| Formula | System | Method | Remark | Intensity-weighted average harmonic wavenumber [cm^-1] | Harmonic frequency of the deuterated isotopologue (D replacing H) [cm^-1] |
|---|---|---|---|---|---|
| α-cristobalite SiO2(101) with 4.9 single silanols per nm² | band of the umbrella of CH3 bonded to In (2 modes per cell) at the reacting site after the step O-SiMe3* + InMe3 → O-InMe2* + SiMe4 (earlier: SiMe3(NMe2) binds at O-H and loses NMe2 as HNMe2), 1.6 nm² cell | r²SCAN+rVV10 | such values missed their lab check in r2SCAN+rVV10; the product may have lower forms | 1191 | 915 |